Relaxed structures from a DFT study of Y on Hf's site in a stack of monoclinic HfO2(010) between Mo(110) electrodes with 5.6 more O per nm²

They can include metastable forms and reference structures, such as a clean host or a free molecule. Learned potentials proposed many of the starting structures, and made any amorphous part.

A periodic cell (Hf55Mo75O124Y), relaxed in r2SCAN:
255
Lattice="10.59 0 0 -1.6816 10.0883 0 -0.1836 -0.7258 30.254" pbc="T T T"
Mo 7.863 5.638 0.011
Mo 7.569 0.493 0.102
Mo 4.985 2.485 0.052
Mo 7.638 3.086 0.095
Mo -0.2 3.828 0.129
Mo -0.063 6.453 0.072
Mo 8.131 8.341 0.052
Mo 0.211 9.101 0.111
Mo 3.754 3.435 2.138
Mo 3.998 6.12 2.126
Mo 4.229 8.786 2.119
Mo 6.994 9.493 2.148
Mo 0.778 0.039 2.153
Mo 3.489 0.72 2.174
Mo 6.183 1.385 2.153
Mo 8.965 2.09 2.241
Mo 1.029 2.715 2.176
Mo 6.452 4.105 2.246
Mo 9.139 4.775 2.246
Mo 1.301 5.444 2.221
Mo 6.667 6.786 2.213
Mo -1.174 7.419 2.222
Mo 1.533 8.098 2.207
Mo 7.42 0.409 4.383
Mo 10.119 1.071 4.396
Mo 2.256 1.749 4.382
Mo 4.954 2.42 4.371
Mo 7.67 3.101 4.387
Mo -0.194 3.768 4.429
Mo 2.519 4.459 4.384
Mo 5.196 5.107 4.402
Mo 7.931 5.781 4.431
Mo 0.053 6.446 4.436
Mo 2.778 7.142 4.403
Mo 5.484 7.798 4.386
Mo 8.201 8.477 4.425
Mo 0.309 9.136 4.415
Mo 3.032 9.811 4.365
Mo 6.21 1.387 6.512
Mo 1.069 2.772 6.541
Mo 0.78 0.04 6.647
Mo 3.504 0.751 6.586
Mo 8.926 2.069 6.606
Mo 3.734 3.442 6.643
Mo 6.411 4.096 6.563
Mo 9.173 4.78 6.625
Mo 6.682 6.781 6.613
Mo 1.533 8.142 6.624
Mo 4.254 8.82 6.61
Mo 6.964 9.449 6.62
Mo 1.278 5.465 6.659
Mo 3.975 6.134 6.655
Mo -1.191 7.433 6.681
Mo 3.076 9.844 8.649
Mo 10.212 1.301 8.674
Mo 5.032 2.366 8.713
Mo 7.586 2.951 8.69
Mo 7.868 5.64 8.737
Mo 0.268 9.199 8.73
Mo 7.417 0.403 8.83
Mo 2.252 1.732 8.789
Mo 2.413 4.321 8.819
Mo 5.281 5.116 8.838
Mo 5.46 7.774 8.849
Mo -0.2 3.913 8.861
Mo 0.081 6.551 8.945
Mo 2.705 7.232 8.881
Mo 8.009 8.44 8.9
O 9.324 0.097 9.974
O 3.552 5.466 10.057
O 9.421 5.429 10.205
O -0.911 8.146 10.204
O -0.249 2.539 10.53
O 2.388 2.919 10.527
O 4.061 7.934 10.507
O 2.133 0.27 10.606
O 6.525 5.273 10.59
O 1.373 7.112 10.635
O 6.802 7.864 10.566
O 4.994 2.797 10.673
O 7.754 2.952 10.675
O 7.014 0.374 10.915
Hf 8.798 1.426 11.541
Hf 3.644 1.491 11.517
Hf 8.041 6.431 11.546
Hf 2.918 6.45 11.751
Hf 0.297 8.691 11.898
Hf 0.965 3.441 11.972
Hf 6.324 3.633 11.986
Hf 5.468 8.754 11.98
O 2.076 9.718 12.464
O 2.608 4.687 12.618
O 8.876 -0.303 12.669
O 7.957 4.803 12.733
O -1.179 7.37 12.859
O 2.252 2.198 13.038
O -0.414 2.252 13.043
O 4.891 2.299 13.093
O 7.546 2.293 13.131
O 6.756 7.31 13.097
O 4.121 7.398 13.073
O 1.488 7.364 13.158
O 0.067 4.76 13.299
O 5.292 4.835 13.325
O 1.039 -0.32 13.385
O 6.296 -0.298 13.554
Hf 3.68 3.696 14.13
Hf 8.973 3.697 14.122
Hf 8.171 8.714 14.077
Hf 2.864 8.782 14.172
Hf 0.158 6.445 14.54
Hf 0.967 1.368 14.582
Hf 6.271 1.446 14.6
Hf 5.462 6.481 14.57
O 4.479 0.422 15.207
O 9.839 0.35 15.201
O 3.702 5.431 15.21
O 9.023 5.422 15.215
O 2.388 2.801 15.564
O 7.702 2.836 15.592
O -1.043 7.849 15.621
O 1.584 7.866 15.634
O 6.893 7.869 15.582
O -0.244 2.812 15.666
O 5.043 2.867 15.665
O 4.226 7.864 15.681
O 1.059 5.398 16.004
O 6.364 5.421 16.026
O 1.859 0.373 16.084
O 7.157 0.409 16.117
Hf 8.927 1.439 16.723
Hf 3.611 1.455 16.74
Hf 2.797 6.465 16.724
Hf 8.104 6.487 16.708
Hf 1.042 3.679 17.154
Hf 6.351 3.707 17.158
Hf 0.219 8.715 17.155
Hf 5.512 8.715 17.154
O 3.642 -0.312 17.796
O 8.948 -0.31 17.799
O 2.784 4.714 17.789
O 8.089 4.787 17.816
O 4.877 2.36 18.136
O -0.356 2.293 18.191
O 7.64 2.376 18.196
O 4.075 7.258 18.188
O -1.208 7.355 18.17
O 2.258 2.292 18.268
O 1.43 7.329 18.28
O 6.736 7.339 18.265
O 0.15 4.741 18.642
O 1.014 -0.329 18.684
O 5.458 4.734 18.68
O 4.599 9.624 18.664
Hf 3.696 3.695 19.323
Hf 8.993 3.696 19.304
Hf 2.848 8.718 19.311
Hf 8.152 8.733 19.307
Y 6.296 1.424 19.718
Hf 5.429 6.485 19.743
Hf 0.981 1.418 19.75
Hf 0.146 6.467 19.761
O 4.432 0.322 20.43
O 9.808 0.39 20.382
O 3.67 5.444 20.39
O 8.984 5.449 20.39
O 2.393 2.803 20.785
O 7.758 2.882 20.828
O 1.557 7.847 20.806
O 6.863 7.874 20.785
O -0.228 2.818 20.863
O 4.979 2.879 20.924
O 4.21 7.849 20.912
O -1.079 7.868 20.875
O 1.837 0.397 21.313
O 1.045 5.411 21.257
O 6.329 5.443 21.259
O 7.219 0.368 21.38
Hf 3.631 1.419 21.894
Hf 8.928 1.426 21.908
Hf 2.789 6.474 21.919
Hf 8.076 6.483 21.897
Hf 1.059 3.652 22.326
Hf 6.347 3.681 22.304
Hf 0.219 8.723 22.343
Hf 5.511 8.729 22.357
O 8.978 -0.313 23.042
O 2.804 4.721 22.996
O 8.092 4.754 22.986
O 3.636 -0.308 23.054
O -0.352 2.268 23.396
O 4.923 2.261 23.399
O 7.576 2.302 23.45
O -1.211 7.346 23.396
O 1.429 7.329 23.45
O 2.28 2.289 23.498
O 4.056 7.33 23.455
O 6.726 7.327 23.462
O 0.16 4.72 23.825
O 5.441 4.716 23.845
O 1.046 -0.333 23.909
O 6.275 -0.335 23.886
Hf 8.99 3.697 24.449
Hf 3.698 3.673 24.471
Hf 8.187 8.744 24.485
Hf 2.862 8.764 24.529
Hf 6.267 1.446 24.907
Hf 0.16 6.432 24.9
Hf 5.445 6.445 24.927
Hf 1.02 1.398 24.982
O 3.719 5.351 25.647
O 8.998 5.425 25.582
O 9.948 0.315 25.716
O 4.601 0.358 25.758
O 7.679 2.874 25.912
O 1.599 7.799 25.939
O 6.928 7.868 25.932
O -0.275 2.814 26
O 5.075 2.821 26.027
O 2.372 2.874 26.017
O -1.024 7.84 26.115
O 4.251 7.76 26.215
O 7.287 0.349 26.3
O 6.39 5.479 26.437
O 2.086 0.364 26.497
O 1.022 5.411 26.452
Hf 8.881 1.518 27.045
Hf 3.685 1.661 27.149
Hf 2.784 6.367 27.12
Hf 8.149 6.494 27.119
Hf 0.301 8.653 27.418
Hf 5.681 8.758 27.37
Hf 6.417 3.734 27.503
Hf 0.889 3.604 27.561
O 8.078 4.831 28.242
O 7.399 2.195 28.345
O 8.7 -0.092 28.416
O -0.445 2.228 28.504
O 2.171 2.343 28.539
O 4.731 3.058 28.521
O 2.15 4.936 28.545
O 6.801 7.384 28.506
O 1.958 7.798 28.479
O -0.895 7.203 28.691
O 4.217 6.064 28.846
O 1.116 -0.283 28.938
O 3.942 0.483 28.859
O 4.501 8.787 29.045
Mo 9.935 0.38 30.078
Mo 2.141 0.996 30.205
Mo 2.184 3.665 30.233
Mo 5.019 4.466 30.177
Mo 2.485 6.34 30.168
Mo 5.397 7.071 30.179
Mo 2.678 9.001 30.199

A periodic cell (Hf55Mo75O124Y), relaxed in HSE06:
255
Lattice="10.59 0 0 -1.6816 10.0883 0 -0.1836 -0.7258 30.254" pbc="T T T"
Mo 7.865 5.651 0.037
Mo 7.599 0.5 0.118
Mo 4.981 2.495 0.085
Mo 7.642 3.085 0.115
Mo -0.055 6.475 0.103
Mo 8.12 8.319 0.075
Mo 0.203 9.122 0.147
Mo -0.168 3.83 0.158
Mo 3.761 3.438 2.145
Mo 4.009 6.118 2.136
Mo 4.229 8.79 2.127
Mo 0.786 0.041 2.161
Mo 3.494 0.722 2.185
Mo 6.185 1.387 2.161
Mo 1.028 2.714 2.195
Mo 9.147 4.775 2.247
Mo 1.309 5.451 2.239
Mo 6.668 6.785 2.233
Mo -1.163 7.413 2.228
Mo 1.537 8.096 2.221
Mo 7.002 9.495 2.151
Mo 8.972 2.088 2.252
Mo 6.467 4.101 2.259
Mo 7.422 0.41 4.391
Mo 10.114 1.073 4.397
Mo 2.26 1.752 4.39
Mo 4.961 2.421 4.372
Mo 7.674 3.108 4.38
Mo -0.19 3.763 4.43
Mo 2.523 4.465 4.386
Mo 5.198 5.102 4.403
Mo 7.94 5.779 4.429
Mo 0.056 6.444 4.434
Mo 2.788 7.15 4.406
Mo 5.492 7.796 4.384
Mo 8.211 8.479 4.429
Mo 0.312 9.133 4.417
Mo 3.037 9.81 4.36
Mo 6.217 1.387 6.497
Mo 1.076 2.766 6.532
Mo 0.785 0.041 6.649
Mo 3.517 0.752 6.582
Mo 8.931 2.072 6.6
Mo 3.743 3.438 6.638
Mo 6.419 4.095 6.557
Mo 9.182 4.783 6.619
Mo 1.293 5.457 6.639
Mo 3.985 6.129 6.648
Mo 6.684 6.779 6.595
Mo 1.54 8.144 6.616
Mo 4.255 8.827 6.612
Mo 6.968 9.446 6.615
Mo -1.184 7.432 6.665
Mo 3.092 9.843 8.623
Mo 10.191 1.312 8.655
Mo 5.047 2.366 8.695
Mo 7.585 2.945 8.679
Mo 7.876 5.64 8.711
Mo 0.277 9.204 8.696
Mo 7.439 0.42 8.805
Mo 2.26 1.741 8.764
Mo -0.199 3.914 8.828
Mo 2.432 4.317 8.787
Mo 5.288 5.12 8.819
Mo 5.479 7.757 8.832
Mo 0.087 6.567 8.922
Mo 2.702 7.227 8.858
Mo 8.001 8.436 8.878
O 9.317 0.085 9.935
O 3.557 5.477 10.019
O -0.89 8.146 10.141
O 9.426 5.439 10.156
O -0.256 2.538 10.498
O 2.381 2.923 10.501
O 4.056 7.948 10.453
O 6.797 7.863 10.539
O 2.14 0.268 10.572
O 4.988 2.794 10.647
O 6.534 5.272 10.551
O 1.376 7.106 10.601
O 7.745 2.955 10.657
O 7.026 0.374 10.882
Hf 8.79 1.428 11.508
Hf 3.629 1.497 11.488
Hf 8.031 6.423 11.52
Hf 2.915 6.45 11.719
Hf 0.957 3.446 11.941
Hf 0.296 8.696 11.868
Hf 5.47 8.762 11.95
Hf 6.317 3.631 11.963
O 2.056 9.726 12.452
O 8.865 -0.298 12.65
O 2.598 4.694 12.595
O 7.946 4.804 12.713
O -1.187 7.381 12.822
O 2.242 2.211 13.016
O -0.42 2.261 13.018
O 4.117 7.404 13.04
O 4.882 2.307 13.072
O 7.538 2.3 13.111
O 6.751 7.317 13.074
O 1.482 7.371 13.132
O 0.056 4.76 13.28
O 5.28 4.837 13.302
O 1.027 -0.318 13.357
O 6.28 -0.296 13.524
Hf 3.675 3.7 14.113
Hf 8.969 3.697 14.105
Hf 8.169 8.719 14.055
Hf 2.862 8.784 14.151
Hf 0.157 6.441 14.523
Hf 0.962 1.367 14.563
Hf 6.265 1.443 14.583
Hf 5.458 6.479 14.551
O 9.845 0.347 15.19
O 4.488 0.415 15.204
O 3.705 5.43 15.198
O 9.027 5.42 15.203
O 2.387 2.795 15.552
O 7.7 2.828 15.58
O -1.044 7.84 15.604
O 1.583 7.858 15.62
O 6.892 7.86 15.567
O -0.246 2.803 15.653
O 5.041 2.86 15.651
O 4.226 7.857 15.665
O 1.064 5.396 15.988
O 6.368 5.42 16.009
O 1.866 0.37 16.062
O 7.166 0.405 16.095
Hf 8.921 1.436 16.714
Hf 3.607 1.452 16.73
Hf 2.793 6.463 16.715
Hf 8.099 6.484 16.697
Hf 1.039 3.681 17.146
Hf 6.347 3.708 17.149
Hf 0.216 8.718 17.144
Hf 5.509 8.718 17.145
O 3.625 -0.31 17.797
O 8.933 -0.307 17.801
O 2.772 4.717 17.79
O 8.076 4.788 17.815
O 4.872 2.365 18.13
O -0.362 2.301 18.188
O 7.633 2.38 18.19
O 4.068 7.266 18.184
O -1.215 7.362 18.163
O 2.252 2.299 18.264
O 1.423 7.337 18.275
O 6.729 7.346 18.26
O 0.137 4.743 18.634
O 4.582 9.633 18.647
O 0.999 -0.326 18.673
O 5.445 4.736 18.67
Hf 3.695 3.696 19.322
Hf 8.989 3.698 19.302
Hf 2.845 8.722 19.31
Hf 8.15 8.735 19.306
Y 6.294 1.42 19.717
Hf 5.426 6.481 19.743
Hf 0.977 1.415 19.752
Hf 0.143 6.464 19.761
O 4.441 0.318 20.439
O 9.816 0.385 20.393
O 3.677 5.44 20.399
O 8.991 5.445 20.399
O 2.392 2.794 20.79
O 7.757 2.872 20.831
O 1.557 7.838 20.811
O 6.864 7.865 20.79
O -0.228 2.809 20.87
O 4.979 2.868 20.926
O 4.211 7.841 20.915
O -1.079 7.858 20.881
O 1.846 0.391 21.311
O 1.051 5.408 21.257
O 6.339 5.438 21.257
O 7.226 0.365 21.376
Hf 3.629 1.414 21.9
Hf 8.925 1.424 21.917
Hf 2.785 6.47 21.926
Hf 8.074 6.478 21.906
Hf 1.057 3.654 22.337
Hf 6.346 3.68 22.31
Hf 0.218 8.723 22.354
Hf 5.51 8.731 22.365
O 2.791 4.722 23.011
O 8.081 4.754 23.005
O 3.626 -0.308 23.069
O 8.965 -0.312 23.06
O -0.359 2.276 23.414
O 4.918 2.266 23.413
O -1.215 7.353 23.414
O 2.273 2.294 23.51
O 7.57 2.308 23.462
O 1.424 7.334 23.466
O 4.051 7.337 23.467
O 6.721 7.333 23.473
O 0.15 4.721 23.837
O 5.428 4.717 23.848
O 1.037 -0.331 23.92
O 6.264 -0.333 23.895
Hf 3.695 3.672 24.484
Hf 8.987 3.696 24.468
Hf 8.183 8.749 24.502
Hf 2.858 8.765 24.545
Hf 6.263 1.442 24.925
Hf 0.157 6.427 24.924
Hf 5.44 6.441 24.939
Hf 1.019 1.394 25.005
O 9.006 5.421 25.609
O 9.953 0.314 25.737
O 3.725 5.346 25.663
O 4.606 0.355 25.782
O 7.678 2.865 25.933
O -0.276 2.806 26.036
O 2.374 2.857 26.036
O 1.6 7.789 25.964
O 6.926 7.866 25.953
O 5.071 2.814 26.052
O 4.255 7.749 26.236
O -1.021 7.829 26.156
O 7.288 0.349 26.324
O 6.397 5.473 26.445
O 2.093 0.352 26.524
O 1.026 5.405 26.478
Hf 8.878 1.512 27.075
Hf 2.787 6.355 27.143
Hf 8.134 6.49 27.139
Hf 3.68 1.661 27.177
Hf 5.676 8.757 27.398
Hf 6.411 3.734 27.532
Hf 0.311 8.644 27.456
Hf 0.882 3.606 27.602
O 8.052 4.843 28.278
O 8.686 -0.093 28.444
O 7.414 2.216 28.374
O 6.799 7.391 28.53
O 1.993 7.786 28.501
O -0.439 2.193 28.55
O 2.171 2.347 28.567
O 4.735 3.05 28.555
O 2.168 4.928 28.567
O -0.886 7.214 28.756
O 3.925 0.491 28.916
O 4.224 6.05 28.899
O 1.136 -0.281 28.975
O 4.516 8.783 29.092
Mo 9.937 0.399 30.085
Mo 2.16 1.006 30.22
Mo 2.165 3.665 30.246
Mo 5.021 4.485 30.207
Mo 2.48 6.35 30.176
Mo 5.413 7.072 30.202
Mo 2.68 8.998 30.223
